Computed values

Sc₇LuTe in No. 174 by DFT-r2SCAN → average DOS within approximately ±0.4 eV of the Fermi level 1.018 states/eV per atom, E_mix (ref. Lu₈Te and Sc₈Te, both P6̄2m) 10.15 meV/atom